| formula | functional | remark | hopping barrier of interstitial C [eV] |
|---|---|---|---|
| lattice diffusion of C in Ir | RPBE+D4 | the same calculation in r2SCAN missed its lab check | 1.78 |